Computed values

Task: estimate the GGA-PBEsol result for InAl3As4 [Pm] (remark: without LO-TO splitting).
Answer: top optical phonon 359 cm⁻¹

Task: estimate the HSE result for ScZnGa5 [P4/mmm] (remark: without LO-TO splitting).
Answer: top optical phonon 233 cm⁻¹

Q: What does r2SCAN+D4 give for hexagonal RbAcSe<sub>2</sub> [P6<sub>3</sub>/mmc] (lattice parameters set to RbAcTe<sub>2</sub> values) (remark: without LO-TO splitting)?
A: The top optical phonon is 146 cm⁻¹.

Task: estimate the MACE-MPA-0 (machine-learned potential) result for Ca3InAsO3 [P63/mmc] (remark: without LO-TO splitting).
Answer: top optical phonon 735 cm⁻¹

Q: What does HISS give for cubic ScNi<sub>4</sub>Cu [F-43m] (remark: without LO-TO splitting)?
A: The top optical phonon is 397 cm⁻¹.

Task: estimate the r2SCAN+D3(BJ) result for trigonal NaLi<sub>2</sub>AcP<sub>2</sub> [P-3m1] (-4.5% equibiaxial strain in (0001)) (remark: without LO-TO splitting).
Answer: top optical phonon 443 cm⁻¹

Q: What does GGA-PBEsol give for triclinic Ga<sub>2</sub>Si<sub>2</sub>S<sub>3</sub>O<sub>3</sub> [P1] (remark: without LO-TO splitting)?
A: The top optical phonon is 920 cm⁻¹.

Q: What does MACE-MPA-0 (machine-learned potential) give for L12 FePd3 [Pm-3m] (at 10 GPa) (remark: without LO-TO splitting)?
A: The top optical phonon is 233 cm⁻¹.